Calculations on a (010)-oriented surface of ordered Hf$_{0.5}$Zr$_{0.5}$O$_{2}$ (Pc) (film 10.5 angstroms in thickness) with DFT-LDA (remark: doubtful: the cells may differ in a second way, such as a distortion that only some of them made, so their differences needn't come from the stated change) yield a calculated smallest direct gap of 3.815 eV. Calculations on ZnCd3As8 (C222) with GGA-PBEsol yield a bulk modulus of 47 GPa. Calculations on a (010)-oriented surface of In$_{3}$AuSn (Cm) (film 7.0 angstroms in thickness) with GGA-PBEsol yield a density of states within about 0.2 eV of the Fermi level of 0.410 states/eV per atom. Calculations on an ultrathin sheet of Janus PtSSe (P3m1) (3-layer-thick film) with PBE+D3(BJ) (remark: doubtful) yield a work function of 5.6 eV. Calculations on In substituting for Si (next to 4 Ni) in CoNi2Si6 (P-3m1) (4.17% In) with GGA-PBE yield a lattice constant a of 3.842 Å, a lattice constant c of 9.421 Å, a mean distance from the doped site to its 4 nearest neighbours of 2.489 Å and a change in volume per atom of 2.100 %. With SevenNet-l3i5 (machine-learned potential), we obtain for a neutral C vacancy (VC) (site 2 of 2) in Ti$_{2}$CN (P$\bar{3}$m1) (vs. pure elements, 48 atoms/cell) a formation energy of 0.9 eV. Calculations on an ultrathin sheet of NiClBr (R3m) (1 ML) with LDA+U yield a largest spin moment on one atom of 1.661 μB. With GGA-PBEsol, we obtain for NbCoPb (F-43m) (remark: doubtful) a hole mass (harmonic mean over directions) of 1.291 m_e. Calculations on a (11$\bar{2}$0)-oriented surface of KNbS$_{2}$ (P6$_{3}$/mmc) (film 6.8 angstroms in thickness) with GGA-PBEsol yield an ionization potential of 2.6 eV. With GGA-PBEsol, we obtain for YAl$_{3}$PN$_{3}$ (Cm) a formation energy of -1.2 eV per atom. With r2SCAN+rVV10, we obtain for a (010)-oriented surface of CuSe$_{2}$ (Pnnm) (film 15.6 angstroms in thickness) a density of states within about 0.2 eV of the Fermi level of 0.547 states/eV per atom. With GGA-PBEsol, we obtain for a (010)-oriented surface of AuAl (P2$_{1}$/m) (film 5.2 angstroms in thickness) a density of states within about 0.4 eV of the Fermi level of 0.316 states/eV per atom.